compound; symmetry; system; method; remark; result
orthorhombic Ga2PdY; Cmcm; -; HISS; -; density of states within about 0.4 eV of the Fermi level 0.316 states/eV per atom
rhombohedral Cd4Cu6PdPt; R-3m; -; GGA-PBEsol; -; density of states within about 0.4 eV of the Fermi level 0.294 states/eV per atom
cubic GaMnRuTa; F-43m; neutral Ru-on-Ta antisite (Ru_Ta), cell size N_atoms = 32; r²SCAN; -; "density of states within about 0.4 eV of the Fermi level 0.522 states/eV per atom; spin polarisation near the Fermi level -12.77 %; net spin moment of the cell 11.27 μB; largest spin moment on one atom 3.134 μB"
Au4AgCu2; Pbam; neutral Au-on-Ag antisite, 28-atom cell; HSE; -; density of states within about 0.4 eV of the Fermi level 0.257 states/eV per atom
tetragonal Cu2GaNi5; I4/mmm; neutral Ni vacancy (V_Ni) (next to 4 Ga and 8 Ni), cell size N_atoms = 32; GGA-PBEsol; -; "density of states within about 0.4 eV of the Fermi level 1.161 states/eV per atom; spin polarisation near the Fermi level -12.36 %; net spin moment of the cell 2.431 μB; largest spin moment on one atom 0.231 μB"
hexagonal Ca3FeN3; P63/m; -; GGA-PBEsol; -; "density of states within about 0.4 eV of the Fermi level 0.387 states/eV per atom; largest spin moment on one atom 1.567 μB"
rhombohedral Pd2Se3; R-3c; (0001) surface plane, 8.2 Å slab; DFT-LDA; -; density of states within about 0.4 eV of the Fermi level 0.759 states/eV per atom
trigonal AlCo2Si2; P-3m1; Mg-for-Si substitution (Mg_Si), 25% Mg doping; HSE; -; density of states within about 0.4 eV of the Fermi level 0.452 states/eV per atom
tetragonal Ag12Au3Cu; P4/mmm; Hg-for-Au substitution (Hg_Au) (site 1 of 2), 1-in-6 replacement; optPBE-vdW; -; density of states within about 0.4 eV of the Fermi level 0.282 states/eV per atom
monoclinic Al5Mo; C2/c; Sb-for-Mo substitution (Sb_Mo), 1-in-6 replacement; r²SCAN; -; density of states within about 0.4 eV of the Fermi level 0.349 states/eV per atom
orthorhombic Al6Cu5Ni; Cmmm; -; N12; -; density of states within about 0.4 eV of the Fermi level 0.210 states/eV per atom
Hf4ZrTiN6; P3; neutral Hf vacancy (site 1 of 2), 36-atom cell; GGA-PBEsol; -; density of states within about 0.4 eV of the Fermi level 0.280 states/eV per atom
trigonal Co7Ru5; P3m1; -; r²SCAN; -; "density of states within about 0.4 eV of the Fermi level 0.946 states/eV per atom; spin polarisation near the Fermi level -26.59 %; largest spin moment on one atom 1.992 μB"
monoclinic NiSe6V2; C2/m; -; DFT-LDA; -; density of states within about 0.4 eV of the Fermi level 0.364 states/eV per atom
tetragonal InRh2Si; P4/mmm; -; GGA-PBEsol; -; density of states within about 0.4 eV of the Fermi level 0.335 states/eV per atom
tetragonal CaMnSb2; P4/nmm; -; r²SCAN; "not the ground state; doubtful"; density of states within about 0.4 eV of the Fermi level 0.455 states/eV per atom